Simulation summary

Ta5N6 (P63/mcm), r2SCAN structure
functional: HSE06 + Boltzmann transport with a constant mean free path
remark: not checked against measurements
transverse orbital magnetoresistance Δρ/ρ (averaged over three axes, with field times mean free path at 100 T nm): 2.2 %
transverse orbital magnetoresistance Δρ/ρ (averaged over three axes, with field times mean free path at 1000 T nm): 38 %
longitudinal orbital magnetoresistance Δρ/ρ (averaged over three axes, with field times mean free path at 100 T nm): 0.99 %
longitudinal orbital magnetoresistance Δρ/ρ (averaged over three axes, with field times mean free path at 1000 T nm): 17 %